DFT results

Compound & Space group & Case & Functional & Result \\
\hline
HfCoAs & Pnma & - & HSE06+SOC & σ_a/τ (undoped, 300 K) 11 ×10¹⁸ per Ω m s; σ_a/τ (undoped, 600 K) 11 ×10¹⁸ per Ω m s; σ_a/τ (undoped, 900 K) 13 ×10¹⁸ per Ω m s; conductivity-to-relaxation-time ratio (undoped, b direction, 300 K) 20 ×10¹⁸ per Ω m s; conductivity-to-relaxation-time ratio (undoped, b direction, 600 K) 28 ×10¹⁸ per Ω m s; conductivity-to-relaxation-time ratio (undoped, b direction, 900 K) 39 ×10¹⁸ per Ω m s \\
SrSbAsO6 & P312 & at 600 K & r2SCAN & third-order force as a percentage of the second-order force for classical thermal displacements 17; % of heat-carrying phonon scattering from 4ph processes 9; wave-like tunneling share of κ_L in percent 7 \\